Computed values

the gas-phase ion-pair formation e⁻ + AlF3(SMe2) → AlF3⁻ + Me2S⁺ + e⁻ by CCSD(T)//ωB97X-D3(BJ) (remark: not checked against measurements) => reaction threshold energy from thermochemistry at 0 K 8.98 eV
gas-phase dissociative ionization e⁻ + CH2(SiMe3)2 → (CH3)2SiCH2Si(CH3)3 + CH3⁺ + 2 e⁻, parent molecule: bis(trimethylsilyl)methane by r²SCAN-D4//ωB97X-D3(BJ) (remark: not checked against measurements) => reaction threshold energy from thermochemistry at 0 K 13.75 eV
the gas-phase dissociative electron attachment e⁻ + C2HF → CF⁻ + CH, parent molecule: fluoroacetylene by B2GP-PLYP-D3(BJ)//ωB97X-D3(BJ) (remark: not checked against measurements) => reaction threshold energy from thermochemistry at 0 K 7.07 eV
gas-phase dissociative electron attachment e⁻ + 4-NCC6H4NH2 → C6H6N (SMILES Nc1cc[c]cc1) + CN⁻, parent molecule: 4-aminobenzonitrile by ωB97M-V//ωB97X-D3(BJ) (remark: not checked against measurements) => reaction threshold energy from thermochemistry at 0 K 2.01 eV
gas-phase dissociative ionization e⁻ + NiCl2(cod) → NiCl(cod)⁺ + Cl + 2 e⁻, cod: 1,5-cyclooctadiene by ωB97M-V//ωB97X-D3(BJ) (remark: not checked against measurements; a ground state's spin is unsure) => reaction threshold energy from thermochemistry at 0 K 10.11 eV
the gas-phase dissociative ionization e⁻ + (SiF3)2O → SiF3OSiF2⁺ (rearranged) + F + 2 e⁻, parent molecule: hexafluorodisiloxane by PBE0-D3(BJ)//ωB97X-D3(BJ) (remark: not checked against measurements) => reaction threshold energy from thermochemistry at 0 K 15.18 eV
the gas-phase ion-pair formation e⁻ + Te(tBu)2 → Te(tBu)⁻ + tBu⁺ + e⁻ by PBE0-D3(BJ)//ωB97X-D3(BJ) (remark: not checked against measurements) => reaction threshold energy from thermochemistry at 0 K 6.83 eV
the gas-phase ion-pair formation e⁻ + MoFCl5 → MoFCl4⁺ + Cl⁻ + e⁻ by B2GP-PLYP-D3(BJ)//ωB97X-D3(BJ) (remark: not checked against measurements) => reaction threshold energy from thermochemistry at 0 K 7.14 eV
gas-phase dissociative electron attachment e⁻ + InCl3(NMe3) → InCl2(NMe3) + Cl⁻ by ωB97M-V//ωB97X-D3(BJ) (remark: not checked against measurements) => reaction threshold energy from thermochemistry at 0 K 0.53 eV
dissociative electron ionisation of an isolated TaCl₂(OH) molecule giving neutral TaCl(OH), Cl⁺ and 2 outgoing electrons by ωB97M-V//ωB97X-D3(BJ) (remark: not checked against measurements; a ground state's spin is unsure; spin-contaminated) => reaction threshold energy from thermochemistry at 0 K 18.05 eV
gas-phase dissociative ionization e⁻ + Hf(vinyl)Cl3 → HfCl3⁺ + C2H3 + 2 e⁻ by B2GP-PLYP-D3(BJ)//ωB97X-D3(BJ) (remark: not checked against measurements) => reaction threshold energy from thermochemistry at 0 K 11.55 eV
Cl⁻ + SnFCl₂⁺ ion-pair channel of gas-phase SnFCl₃ under electron impact by PBE0-D3(BJ)//ωB97X-D3(BJ) (remark: not checked against measurements) => reaction threshold energy from thermochemistry at 0 K 9.04 eV
the gas-phase dissociative ionization e⁻ + TeO2(OH)2 → TeO2(OH)⁺ (rearranged) + OH + 2 e⁻ by B2GP-PLYP-D3(BJ)//ωB97X-D3(BJ) (remark: not checked against measurements) => reaction threshold energy from thermochemistry at 0 K 12.12 eV
gas-phase dissociative electron attachment e⁻ + AlMe(dmae) → AlMe + dmae⁻, dmae: 2-dimethylaminoethoxo by ωB97M-V//ωB97X-D3(BJ) (remark: not checked against measurements) => reaction threshold energy from thermochemistry at 0 K 2.14 eV
gas-phase dissociative electron attachment e⁻ + HfCl2(OMe) → HfCl(OMe) + Cl⁻ by CCSD(T)//ωB97X-D3(BJ) (remark: not checked against measurements; the spin-orbit correction may lower a closed shell slightly too much) => reaction threshold energy from thermochemistry at 0 K 1.46 eV
gas-phase dissociative electron attachment e⁻ + GeH2Me → GeH2 + CH3⁻ by B2GP-PLYP-D3(BJ)//ωB97X-D3(BJ) (remark: not checked against measurements) => reaction threshold energy from thermochemistry at 0 K 2.20 eV